Computed values

Calculations on Sc3AlN4 (R-3m) (-0.5% uniaxial strain along [11-20]) with DFT (PBE) (remark: doubtful: the gap is so narrow that the bands may be inverted) yield a m$_h$* (harmonic average over directions) of 0.408 mₑ.

Calculations on kappa-Co$_3$AlC (+4.5% shear strain between [110] and [001]) with WC yield an E(ε) − E(0) of 6.066 meV atom⁻¹ and a shearing stress of 4.252 GPa.

Calculations on CdH<sub>4</sub>Pb (P4/mmm) (at 4 GPa) with DFT (PBE) yield an atomic volume of 11.9 A^3/atom.

With WC, we obtain for Y$_2$GaN$_3$ (I4/mmm) a formation enthalpy of -1.41 eV/atom.

Calculations on Ga$_2$PAs (Pmn2$_1$) (+1% biaxial strain in the (001) plane) with PBEsol+D3 yield a m$_h$* (harmonic average over directions) of 0.150 mₑ.

Calculations on PtInAl$_2$ (P-3m1) with PET-OMAD-S (machine-learned potential) yield an atomic volume of 20.1 A^3/atom.

With PBE+D3(BJ), we obtain for Ti$_2$Se$_3$Te (P3m1) (on the lattice of Mo2Se3Te) a computed E$_g$ of 0.00 eV.

Calculations on Li$_2$PdIn (F-43m) (at 5 GPa) with r2SCAN+SOC yield an atomic volume of 15.0 A^3/atom.